First-principles data

Compound & Space group & Theory & Result \\
\hline
Y2Ir3PdGa4 & P-4m2 & r²SCAN & shear modulus 30.7 GPa; Young's modulus 86.1 GPa; Poisson ratio 0.40; density 10.5 g/cm³; hydrostatic bulk modulus 148 GPa; universal anisotropy index 0.37 \\
Ba$_2$NiAs$_2$ & C2/m & r2SCAN+rVV10 & reflectance (450 nm) 33 %; reflectance (550 nm) 37 %; reflectance (633 nm) 41 %; reflectance (650 nm) 42 % \\